Crystal  Symmetry  Case  Method  Remark  Result
NbP (niobium phosphide)  I4$_1$md  free-standing (100) slab, 0.67 nm thick,, 4 atomic layers, with 2.6 F atoms/nm² adsorbed in an ordered layer on the top face  DFT-r2SCAN  this method missed its lab check on elements' work functions  average work function of the top and bottom surfaces 4.68 eV
AuAl$_2$ intermetallic  Fm$\bar{3}$m  free-standing (110) slab, 2.34 nm thick,, 11 atomic layers  PBEsol on rescaled r2SCAN geometries  this method missed its lab check on elements' work functions  Φ 4.61 eV
TiSi$_2$ (titanium silicide)  Cmcm  free-standing (110) slab, 0.8 nm thick,, 14 atomic layers, both faces Si-terminated and cut 0.40 Å above the next Si layer  RPBE on rescaled r2SCAN geometries  this method missed its lab check on elements' work functions  Φ 4.98 eV
W(110) + 7.1 N/nm² (adsorbed on the bare surface)  -  0.85 nm² cell  rev-vdW-DF2//r2SCAN+rVV10  r2SCAN+rVV10 missed its lab check on level shifts  surface work function 5.48 eV; Φ(modified) − Φ(unmodified) 0.48 eV
Mo(211) + 1.0 N/nm² (adsorbed on the bare surface)  -  0.97 nm² cell  r2SCAN+rVV10  r2SCAN+rVV10's magnetism here may be an artefact; this method missed its lab check on level shifts  surface work function 4.27 eV; Φ(modified) − Φ(unmodified) 0.08 eV
HfN (hafnium nitride)  Fm$\bar{3}$m  free-standing (100) slab, 0.45 nm thick,, 2 atomic layers  DFT-r2SCAN  this method missed its lab check on elements' work functions  Φ 2.80 eV
CN-covered Al-terminated Ni$_2$Al$_3$(10$\bar{1}$1)  -  1.21 nm² cell  rev-vdW-DF2  -  work function Φ at 8.3 nm⁻² 5.97 eV; mean Bader partial charge summed over each adsorbate, at 8.3 adsorbates per square nanometer -1.41 e
initially bare Rh(100), after adsorbing 3.5 Br per nm²  -  1.15 nm² cell  rev-vdW-DF2//r2SCAN+rVV10  r2SCAN+rVV10 missed its lab check on level shifts  surface work function 4.76 eV; Φ(modified) − Φ(unmodified) -0.62 eV
PtAl$_2$ intermetallic  Fm$\bar{3}$m  suspended 0.47 nm diameter [100]-oriented nanowire, 6 atoms per repeat, as Al4Pt2  DFT-r2SCAN  this method missed its lab check on elements' work functions  Φ 4.37 eV
NbAs (niobium arsenide)  I4$_1$md  free-standing (100) slab, 0.69 nm thick,, 4 atomic layers, with 2.4 F atoms/nm² adsorbed in an ordered layer on the top face  DFT-r2SCAN  this method missed its lab check on elements' work functions  average work function of the top and bottom surfaces 4.57 eV
ZrSi2  Cmcm  free-standing 0.93 nm diameter [001] nanowire, 15 atoms per repeat, as Zr5Si10  RPBE on rescaled r2SCAN geometries  this method missed its lab check on elements' work functions; partly reconstructed from the ideal cut  Φ 3.89 eV
Pd(111) + 1.3 Cl/nm² (adsorbed on the bare surface)  -  0.79 nm² cell  r2SCAN+rVV10  its electronic state is in doubt; r2SCAN+rVV10's magnetism here may be an artefact; this method missed its lab check on level shifts  surface work function 5.38 eV; Φ(modified) − Φ(unmodified) 0.12 eV
initially bare NiAl(110), after adsorbing 8.7 N per nm²  -  0.92 nm² cell  r2SCAN+rVV10  a rebuilt layer, which a real surface needn't reach; this method missed its lab check on level shifts  surface work function 4.01 eV; Φ(modified) − Φ(unmodified) -0.86 eV
adlayer of dmap on Al/Cu-terminated θ-CuAl2(101)  -  1.88 nm² cell, dmap: 1-dimethylamino-2-propoxide  rev-vdW-DF2  the surface itself rearranges; a forced packing, past saturation  work function Φ at 4.8 nm⁻² 3.00 eV; mean Bader partial charge summed over each adsorbate, at 4.8 adsorbates per square nanometer -0.89 e
Cu  Fm$\bar{3}$m  free-standing (110) slab, 1.14 nm thick,, 9 atomic layers, with 5.5 Cl atoms/nm² adsorbed in an ordered layer on the top face  RPBE on rescaled r2SCAN geometries  this method missed its lab check on elements' work functions  average work function of the top and bottom surfaces 5.03 eV
HfSi$_2$ (hafnium silicide)  Cmcm  free-standing (110) slab, 0.47 nm thick,, 8 atomic layers, both faces Si-terminated and cut 0.38 Å above the next Si layer  RPBE on rescaled r2SCAN geometries  this method missed its lab check on elements' work functions  Φ 4.77 eV
lone cesium adatom on suspended monolayer 1H-TaS$_2$ with one oxygen dopant replacing an S atom of the upper face  -  where it lands from above, in a periodic sheet of 48 atoms  rev-vdW-DF2  -  Φ (atom side) 4.70 eV
WC (tungsten carbide)  P$\bar{6}$m2  free-standing (0001) slab, 1.28 nm thick,, 9 atomic layers, both faces W-terminated, with 6.8 F atoms/nm² adsorbed in an ordered layer on the top face  RPBE on rescaled r2SCAN geometries  this method missed its lab check on elements' work functions  average work function of the top and bottom surfaces 4.39 eV
Al$_3$Hf intermetallic  I4/mmm  free-standing (001) slab, 1.99 nm thick,, D022 structure, 9 atomic layers, both faces Al-terminated  PBEsol on rescaled r2SCAN geometries  this method missed its lab check on elements' work functions  Φ 4.31 eV
initially bare TiN(100), after adsorbing 8.4 S per nm²  -  0.71 nm² cell  rev-vdW-DF2//r2SCAN+rVV10  a rebuilt layer, which a real surface needn't reach; the slab may be too thin  surface work function 5.64 eV; Φ(modified) − Φ(unmodified) 2.45 eV
TaC (tantalum carbide)  Fm$\bar{3}$m  suspended 0.79 nm diameter [110]-oriented nanowire, 14 atoms per repeat, as Ta7C7  DFT-r2SCAN  this method missed its lab check on elements' work functions; magnetic here, unlike the bulk, perhaps spuriously  Φ 4.40 eV
CoSi (cobalt silicide)  P2$_1$3  free-standing (100) slab, 1.1 nm thick,, 20 atomic layers, both faces Co/Si-terminated and cut 0.87 Å above the next Co/Si layer, with 5.2 N atoms/nm² adsorbed in an ordered layer on the top face  PBEsol on rescaled r2SCAN geometries  this method missed its lab check on elements' work functions  average work function of the top and bottom surfaces 5.18 eV
ZrN(100) surface carrying 2.4 adsorbed oxygen atoms per nm², with no adsorbates beforehand  -  0.84 nm² cell  r2SCAN+rVV10  a rebuilt layer, which a real surface needn't reach  surface work function 3.31 eV; Φ(modified) − Φ(unmodified) 1.02 eV
Re  P6$_3$/mmc  suspended 0.64 nm diameter [2$\bar{1}$$\bar{1}$0]-oriented nanowire, 6 atoms per repeat  RPBE on rescaled r2SCAN geometries  this method missed its lab check on elements' work functions  Φ 4.18 eV